Calculated properties

With DFT-r2SCAN, we obtain for a substitutional Co impurity at the Mn site in B2 NiMn (1 in 16) an a of 2.911 Å, an average distance from the impurity site to the 8 nearest atoms of 2.516 Å and a volumetric strain based on volume per atom of -0.876 %.